Calculated properties

At the rev-vdW-DF2 level, the reaction Rh(MeCp)(chd)* → Rh(cyclo[C(CH2)CHCHCHCH])(chd)* + H* on Rh(100) (chd: 1,3-cyclohexadiene) (remark: this method missed its lab check) shows a transition-state energy relative to the gas-phase reactant of -1.41 eV.

According to r²SCAN+rVV10, a single In atom adsorbed on the bare Ta-terminated θ-TaN(0001) surface (remark: this method missed its lab check on metal adatoms; the program warned about an electronic state; the slab's magnetism may be an artefact) has an adsorption energy referenced to the isolated gas-phase atom (negative if bound) of -3.477 eV.

According to r²SCAN ΔSCF on r²SCAN+rVV10 geometries, a surface As atom (bonded to 3 Ga and As; 0.2 Å below the adsorbate-free surface's top heavy atom) beside reacted N2O (split into N2 (with no bond to the surface) and O (on Ga)) on bare GaAs(110) (coverage 0.74 per nm²) (remark: its lab check passed, but had no case like this; its calibration, in a metal, may not carry over; other products may be lower) has an As 3d5/2 core-level binding energy (CLBE, from the surface's pre-adsorption vacuum level, aligned to one measured peak) of 46.20 eV.

According to binary-encounter-Bethe (BEB) theory on G0W0 levels//ωB97X-D3(BJ), gaseous ZrCl2(NEt2) (name: dichloro(diethylamido)zirconium) (remark: not checked against measurements) has a total electron-impact ionization cross section at the peak of 25.9 Å² and a peak position of the electron-impact ionization cross section of 70 eV.

At the binary-encounter-Bethe (BEB) theory on G0W0 levels//ωB97X-D3(BJ) level, gaseous AlCl2(NEtMe) (name: dichloro(ethylmethylamido)aluminium) (remark: this method missed its lab check) shows a total electron-impact ionization cross section at the peak of 20.5 Å².

According to TASK, N on Si's site near the interface of SiO2 on Si(001) (model 3) (7.3 angstroms inside the silicon from interface 1) (remark: one site in one model; shallow levels aren't counted) has a preferred charge state for a Fermi level at the Si valence-band edge of 0.00 e and a q at EF = E_CBM of Si of -1 e.

At the r²SCAN on HSE06 geometries level, F on O's site next to La on Hf's site in monoclinic HfO2 (space group P21/c) (charge +1, spin 1/2, on the O site with 3 Hf at a mean 2.08 Å, about C1 symmetry, nucleus: Hf with 7 O at 2.02 to 2.28 Å, 3.92 Å from the atom with the most spin) shows an atomic spin population (Voronoi partitioning) of 0.004 electrons.

According to r²SCAN+rVV10 on rev-vdW-DF2 geometries, an ordered monolayer of the carboxylic acid C11H5F17O2 (R-COOH → RCOO* + ½ H2, R = 1H,1H,2H,2H-perfluorodecyl) on bare WC(0001), ending in W (remark: not checked against measurements; a small difference, which magnifies errors; at one density or more, a carboxylate has bent over, and binds through its carbon too) has an incremental reaction energy per added molecule (2.28 → 2.73 nm⁻², negative if exothermic) of -3.3 eV and an incremental reaction energy per added molecule (2.73 → 3.42 nm⁻², negative if exothermic) of -2.5 eV.